Simulation summary

DFT-PBEsol gives the (110) surface of V3Fe2 [P4/mmm] (8.1 Å film) a work function φ of 4.6 eV.
HISS predicts that the (110) surface of Nb4Mo [I4/m] (10.3 Å film) has a work function φ of 3.7 eV.
HSEsol gives a (111) slab of L12 TiRh<sub>3</sub> (8.8-Å-thick slab) a work function φ of 4.7 eV.
DFT-PBEsol gives the (10-10) surface of Mn3Ni [P63/mmc] (12.8 Å film) a work function φ of 4.9 eV.